Q: What does r2SCAN+rVV10 give for Si0.7Ge0.16B0.14O1.93 glass (remark: a learned potential made the glass)?
A: The density is 2.442 g/cm3, the modulus of elasticity is 56.042 GPa, the avg. CN of cations is 3.854, the mean bond length is 1.614 Å and the formation energy is -2.707 eV per atom.